Computed values

[HISS] Ca4N4SeS (C2, No. 5): formation energy referenced to the C2/c phases of Ca2N2S and Ca2N2Se = 3.823 meV atom⁻¹